Formula; Symmetry; System; Functional; Remark; Result
CsPtF6; R-3m, no. 166; (11-20)-oriented surface, t_film = 12.0 Å; DFT-HSE06; -; work function φ 8.97 eV
BaLaO; P4/nmm, no. 129; -; HSE03; -; near-Fermi-level density of states (DOS, window half-width ≈ 0.4 eV) 0.980 states/eV per atom
Fe4Co; Fmmm; (001) surface, 9.9 Å film; DFT-HSE06; doubtful: it includes the strain energy of another functional's geometry; surface energy per unit area 2.28 J m-2
TiSb3P; Pm; -; DFT-PBEsol; -; formation enthalpy -0.14 eV/atom
Y6In2CO; Fm-3m, no. 225; neutral missing In atom, vs. pure elements, 30 atoms/cell; PET-OMAD-S (machine-learned potential); -; E_f 3.47 eV
La2Ag3CuAl4; P-4m2, no. 115; Al-site Ga (site 2 of 3), 12.5% Ga doping; DFT-r2SCAN; -; near-Fermi-level density of states (DOS, window half-width ≈ 0.4 eV) 0.558 states/eV per atom
Ti2MoCu; P4/mmm; (110) surface, 8.9 Å film; DFT-r2SCAN; -; near-Fermi-level density of states (DOS, window half-width ≈ 0.2 eV) 0.963 states/eV per atom
copper selenate; C2/c, no. 15; Se-site Nb, sublattice concentration 1/6; DFT-HSE06; doubtful; calculated widest gap in the density of states around EF 2.655 eV